Computed values

| Formula | Symmetry | System | Method | Remark | Result |
|---|---|---|---|---|---|
| monoclinic ordered Sc0.5In0.5N (010) | No. 12 | slab thickness = 4.9 Å | GGA-PBE | - | nearest-neighbor distance averaged over all atoms 2.192 angstrom; height difference between the highest and lowest nuclei in the film 3.399 angstrom; shortest interatomic contact 2.040 angstrom |
| zinc-blende Si0.5Sn0.5 (110) | - | H-terminated 8.5 Å slab | GGA-PBE | doubtful: it includes the strain energy of another functional's geometry | γ (relative to bulk and molecular H2) 0.291 J/m^2 |